First-principles data

Task: estimate the r2SCAN result for Co2 Dy1 In1 [Pmma].
Answer: maximum atomic-sphere spin moment excluding 4f moments 1.90 Bohr magnetons and min E(other magnetic orders) − min E(altermagnetic orders) -232 meV per magnetic atom

Q: What does r2SCAN give for Tm6Co2Ga [Immm]?
A: The maximum atomic-sphere spin moment excluding 4f moments is 0.63 Bohr magnetons.

Task: estimate the r2SCAN result for Na1 O6 Pr2 Ru1 [P2$_1$/c].
Answer: maximum atomic-sphere spin moment excluding 4f moments 1.59 Bohr magnetons, mean spin-splitting energy over the uppermost 1 eV of the occupied bands 0.020 eV, average spin splitting in the lowest 1 eV of unoccupied states 0.010 eV and min E(other magnetic orders) − min E(altermagnetic orders) 0.2 meV per magnetic atom

Task: estimate the r2SCAN result for TbCrB4 [Pbam].
Answer: maximum atomic-sphere spin moment excluding 4f moments 1.67 Bohr magnetons and min E(other magnetic orders) − min E(altermagnetic orders) -208 meV per magnetic atom

Task: estimate the r²SCAN+U result for Ba1 Ho2 Ni1 O5 [Immm].
Answer: maximum atomic-sphere spin moment excluding 4f moments 1.60 Bohr magnetons

Task: estimate the r2SCAN result for Ba2DyCu3O7 [Pmmm].
Answer: maximum atomic-sphere spin moment excluding 4f moments 0.40 Bohr magnetons

Q: What does r²SCAN+U give for Cu1 O14 S2 Te2 Tm2 [P$\bar{1}$]?
A: The maximum atomic-sphere spin moment excluding 4f moments is 0.72 Bohr magnetons.

Task: estimate the r2SCAN result for Ba1 Fe1 Nd2 S5 [I4/mcm].
Answer: maximum atomic-sphere spin moment excluding 4f moments 3.23 Bohr magnetons